Simulation summary

monoclinic Rb₂KErCl₆ [P2₁/c]; r2SCAN+rVV10; conduction-band effective mass along b: 2.4 m₀; m_e* (16° from [001]): 3.1 m₀; electron effective mass m* along a direction tilted 16° from the reciprocal axis a*: 6.5 m₀
orthorhombic BaCoF₅ [P2₁2₁2₁]; r2SCAN+U; conduction-band effective mass along b: 32 m₀
trigonal FePtGaO₆ [P3̄1c]; r2SCAN+U; in-plane electron effective mass m*_ab: 1.8 m₀; m_e* along c: 8.1 m₀
triclinic BiZrCl₂ [P1̄]; r2SCAN+rVV10; conduction-band effective mass at 7° from the a axis: 0.27 m₀; electron m* at 17° relative to [11̄0]: 2.7 m₀; electron effective mass at 15° from the normal to the ab plane: 5.7 m₀
monoclinic CaEu(CN₂)Cl₂ [Cm]; r²SCAN; conduction-band effective mass along b: 1.5 m₀; electron effective mass at 21° from the normal to the ab plane: 1.6 m₀; electron m* at 12° relative to [101̄]: 1.9 m₀
Ca2YbRuO6 [P21/c]; r²SCAN; conduction-band effective mass normal to the (001) plane: 6.8 m₀; conduction-band effective mass along b: 34 m₀; electron effective mass along the a axis: 34 m₀
Er3O2F5 [Pnma]; r²SCAN; m_e* along c: 0.54 m₀; electron effective mass along the a axis: 0.57 m₀; conduction-band effective mass along b: 0.57 m₀
monoclinic Rb₂Tl₂S₃ [C2/m]; r2SCAN+rVV10; conduction-band effective mass along b: 0.47 m₀; electron effective mass at 20° from the normal to the ab plane: 0.55 m₀; m_e* along [101̄]: 1.4 m₀